First-principles data

Ca6OS7V [#107] by DFT (PBEsol) (remark: doubtful) => average electron effective mass 6.76 m_e
HfSnPtSe6 [R3], sheet, 3 layers by HISS => average electron effective mass 1.34 m_e
BrHNa2O [#11] by r2SCAN meta-GGA => average electron effective mass 0.38 m_e
Mg3S3TeZn [#25] by r2SCAN meta-GGA => average electron effective mass 0.26 m_e
HfO6SiSn2 [#146] by rMS-RPBEl => average electron effective mass 1.02 m_e
Br2CaClIn [#63] by DFT (PBEsol) => average electron effective mass 0.52 m_e
CdHgMg2Se4 [#8] by HSE06 hybrid DFT => average electron effective mass 0.15 m_e
SrCuO6I [P312] by HSE06 hybrid DFT => average electron effective mass 2.20 m_e
CsF5Pb2 [#139] by r²SCAN+rVV10 => average electron effective mass 0.42 m_e
CsI3KNa [#12] by DFT (PBEsol) => average electron effective mass 0.31 m_e
F18GeSn2Sr3 [#155] by r2SCAN meta-GGA => average electron effective mass 0.72 m_e
Hg2Se3Sn4Te3 [#6] by DFT (PBEsol) => average electron effective mass 0.15 m_e
Cd2MgSSe2 [#44] by DFT (PBEsol) => average electron effective mass 0.13 m_e
BaSrCa2Zn2N4 [Amm2] by DFT-LDA (remark: doubtful) => average electron effective mass 0.37 m_e
HfS2 [R-3m], sheet, 4 layers by DFT-LDA => average electron effective mass 0.42 m_e
Se6SnSr5 [#12] by DFT-LDA (remark: doubtful) => average electron effective mass 0.38 m_e
Ba4Br4Ge [#12] by r2SCAN meta-GGA => average electron effective mass 0.56 m_e
CoS2O6F2 [P-3], sheet, 2 layers by rVV10 => average electron effective mass 6.35 m_e
Cs2Li2SeS [P-1] by DFT (PBEsol) (remark: doubtful: it relaxed to a cell whose proportions differ from the given one's by over 8%) => average electron effective mass 0.34 m_e
Br5Cs2Ni [#107] by r²SCAN+rVV10 => average electron effective mass 2.19 m_e
O4Pb3 [#14] by r²SCAN+rVV10 => average electron effective mass 0.97 m_e
AsBrClPSr4 [#10] by r2SCAN meta-GGA (remark: doubtful) => average electron effective mass 0.45 m_e
ordered InTe0.5Se0.5 [#8], 2D sheet, 4 monolayers by r²SCAN+D3(BJ) => average electron effective mass 0.26 m_e
GeLi2PbS3Se [#8] by r2SCAN meta-GGA => average electron effective mass 0.38 m_e
Ba2SnGeO6 [P21] by DFT (PBEsol) => average electron effective mass 0.43 m_e
AlGaMgS3Te [#1] by mBJ (remark: doubtful) => average electron effective mass 0.39 m_e
ordered RbCl0.8I0.2 [#12] by r2SCAN meta-GGA => average electron effective mass 0.42 m_e
BeCdSSe [#156] by r²SCAN+rVV10 => average electron effective mass 0.19 m_e
SrBaCdPbTe4 [P-1] by DFT-LDA (remark: doubtful) => average electron effective mass 0.21 m_e
AlCuSSe [#40] by DFT (PBEsol) (remark: doubtful: the gap is so narrow that the bands may be inverted) => average electron effective mass 0.15 m_e
KTe2Tl [#140] by r2SCAN meta-GGA (remark: doubtful: the gap is so narrow that the bands may be inverted) => average electron effective mass 0.20 m_e
CdHgTe2 [P21/c] by HSE06+D3(BJ) => average electron effective mass 0.21 m_e